Calculations on Ga$_{2}$Sr in No. 191 with r2SCAN yield a resistivity at 300 K of a square wire 8 nm wide in r2SCAN, with any correction for spin-orbit coupling of 39.1 μΩ cm, a Drude lifetime of the electrons at 300 K in r2SCAN, with any correction for spin-orbit coupling of 11.7 fs, a phonon-limited resistivity at 77 K by Ziman's formula of 4.95 μΩ cm, a plasma energy in r2SCAN, with any correction for spin-orbit coupling of 3.89 eV, a rise of the phonon-limited resistivity with temperature at 300 K in r2SCAN, with any correction for spin-orbit coupling of 0.354 % per K and a ratio of the highest to the lowest resistivity by direction in r2SCAN, with any correction for spin-orbit coupling of 2.44.

Calculations on Ti$_{2}$BN in No. 63 with r2SCAN yield a resistivity at 300 K of a square wire 8 nm wide in r2SCAN, with any correction for spin-orbit coupling of 37.7 μΩ cm, a Drude lifetime of the electrons at 300 K in r2SCAN, with any correction for spin-orbit coupling of 12.1 fs, a phonon-limited resistivity at 77 K by Ziman's formula in r2SCAN, with any correction for spin-orbit coupling of 1.93 μΩ cm, a plasma energy in r2SCAN, with any correction for spin-orbit coupling of 3.77 eV, a rise of the phonon-limited resistivity with temperature at 300 K in r2SCAN, with any correction for spin-orbit coupling of 0.453 % per K and a ratio of the highest to the lowest resistivity by direction in r2SCAN, with any correction for spin-orbit coupling of 1.38.

Calculations on Ti$_{2}$LiS$_{4}$ in No. 12 with r2SCAN yield a resistivity at 300 K of a square wire 8 nm wide in r2SCAN, with any correction for spin-orbit coupling of 61.5 μΩ cm, a Drude lifetime of the electrons at 300 K in r2SCAN, with any correction for spin-orbit coupling of 7.5 fs, a phonon-limited resistivity at 77 K by Ziman's formula of 11.02 μΩ cm, a plasma energy in r2SCAN, with any correction for spin-orbit coupling of 2.94 eV, a rise of the phonon-limited resistivity with temperature at 300 K in r2SCAN, with any correction for spin-orbit coupling of 0.373 % per K and a ratio of the highest to the lowest resistivity by direction in r2SCAN, with any correction for spin-orbit coupling of 7.80.

Calculations on Ni$_{4}$NbP$_{2}$ in No. 136 with r2SCAN yield a resistivity at 300 K of a square wire 8 nm wide in r2SCAN, with any correction for spin-orbit coupling of 68.6 μΩ cm, a Drude lifetime of the electrons at 300 K in r2SCAN, with any correction for spin-orbit coupling of 12.2 fs, a phonon-limited resistivity at 77 K by Ziman's formula in r2SCAN, with any correction for spin-orbit coupling of 7.14 μΩ cm, a plasma energy in r2SCAN, with any correction for spin-orbit coupling of 2.68 eV, a rise of the phonon-limited resistivity with temperature at 300 K in r2SCAN, with any correction for spin-orbit coupling of 0.380 % per K and a ratio of the highest to the lowest resistivity by direction in r2SCAN, with any correction for spin-orbit coupling of 1.13.